low-density a-InGaZnO₄ (ρ = 5.53 g/cm³), O atom (bonded to 3 In at 2.06 to 2.18 Å), sample 3, generated by quenching, no defect introduced | LAK on r2SCAN geometries (remark: such values missed their lab check; a learned potential made the glass) | ¹⁷O quadrupolar coupling constant C_Q: 3.68 MHz